1. gas-phase formation of SiCl(CH3)2(SCH3) and CH4 from SiCl(CH3)3 and CH3SH by protonolysis: r2SCAN-D4//ωB97X-D3(BJ) ΔH_rxn at 298 K -63.5 kJ mol⁻¹